With HSE06, we obtain for Hg$_{5}$Mg$_{2}$S$_{5}$Se$_{2}$ (Cm, #8) a computed band-gap energy of 0.9 eV.
Calculations on Pt$_{2}$SnSSe$_{5}$ (Cm, #8) (same cell size and shape as TiPt$_{2}$SSe$_{5}$) with HSE06+D3(BJ) yield a computed band-gap energy of 1.1 eV.
With HSE06, we obtain for SrHOCl (P6$_{3}$mc, #186) a computed band-gap energy of 6.6 eV.
With PBEsol+DMFT, we obtain for Ni$_{3}$Pt$_{2}$Mn$_{2}$ (Cmmm, #65) a computed band-gap energy of 0.0 eV.
With LDA, we obtain for Sn$_{3}$TiS$_{6}$Se$_{2}$ (C2, #5) a computed band-gap energy of 0.0 eV.
Calculations on plutonium (Pu) (Fddd, #70) (biaxially strained by +1.2% in the (010) plane) with HISS (remark: doubtful: it relaxed to a cell whose proportions differ from the given one's by over 8%) yield a computed band-gap energy of 0.0 eV. When unstrained Pu (γ, orthorhombic, Fddd) is measured, the band gap is 0 eV (metallic, no gap).
With HSE06, we obtain for Mg3MoN4 (Pmn21) (+0.75% biaxial strain in the (010) plane) a computed band-gap energy of 4.3 eV.
Calculations on C$_{20}$H$_{14}$N$_{4}$ (P$\bar{1}$, #2) (1.5 GPa) with rVV10 yield a computed band-gap energy of 1.7 eV.
Calculations on GaIn$_{4}$P$_{5}$ (R$\bar{3}$m, #166) with r²SCAN yield a computed band-gap energy of 0.0 eV. In experiments on Ga0.2In0.8P (alloy, F-43m), the band gap is 1.54 eV (single crystal, 300 K, direct, absorption).
With HSE06+D3(BJ), we obtain for FeNb2S6 (Cm) (Cm order with 67% unlike pairs) a computed band-gap energy of 1.8 eV.
Calculations on Sn$_{2}$Ca$_{3}$O$_{7}$ (I4/mmm, #139) with GW (G0W0@r²SCAN) yield a computed band-gap energy of 4.6 eV.
With PBEsol+SOC, we obtain for VHf$_{2}$S$_{6}$ (R$\bar{3}$, #148) a computed band-gap energy of 0.0 eV.
With PBEsol, we obtain for MnCo4MgAl2 (Pmmm) a computed band-gap energy of 0.0 eV.
Calculations on tantalum(IV) sulfide (TaS$_{2}$) (Pa$\bar{3}$, #205) with LDA (VWN) yield a computed band-gap energy of 0.0 eV.
Calculations on Al$_{2}$YLaO$_{6}$ (Imm2, #44) (+0.8% [100] uniaxial strain) with HSE06@PBE yield a computed band-gap energy of 5.9 eV.
Calculations on Ni$_{3}$Pd$_{2}$Co$_{2}$ (Imm2, #44) with PBEsol yield a computed band-gap energy of 0.0 eV.